At the PBEsol level, perovskite-type PbTiO₃ ((110) epilayer with +2% biaxial strain, sp. gr. P1, pseudocubic a ≤ b) (remark: not checked against measurements) shows a mean Ti polar displacement ⟨ua⟩ of 0.037 Å, a site-averaged Ti polar displacement δb of 0.305 Å and an average polar displacement of Ti along c of 0.159 Å.

At the r2SCAN+rVV10 level, a BaTiO₃–BaZrO₃ perovskite superlattice with (001) orientation (2 and 2 cation planes in turn, stress-free, space group Pnc2, pseudocubic axes a ≤ b) (remark: not checked against measurements) shows a mean Ti polar displacement ⟨ua⟩ of 0.173 Å, a site-averaged Ti polar displacement δb of 0.173 Å and an average polar displacement of Ti along c of 0.000 Å.

According to PBEsol, perovskite CaTiO₃ with 1 substitutional Sc_Ti and 1 interstitial H in 8 formula units (most favorable arrangement found, cell and ions relaxed, space group P1, referred to pseudo-cubic axes a ≤ b ≤ c) (remark: not checked against measurements; includes local shifts around the defects) has a mean Ti polar displacement ⟨ua⟩ of 0.015 Å, a site-averaged Ti polar displacement δb of 0.001 Å and an average polar displacement of Ti along c of 0.083 Å.

At the r2SCAN+rVV10 level, Ruddlesden-Popper Sr4Ti3O10 with 4 Ba for Sr in 2 formula units (lowest arrangement found, stress-free, space group Fmm2, the ideal Ruddlesden-Popper cell's axes a ≤ b) (remark: not checked against measurements; functionals disagree on whether it's polar; includes local shifts around the defects) shows a mean Ti polar displacement ⟨ua⟩ of 0.049 Å, a site-averaged Ti polar displacement δb of 0.049 Å and an average polar displacement of Ti along c of 0.000 Å.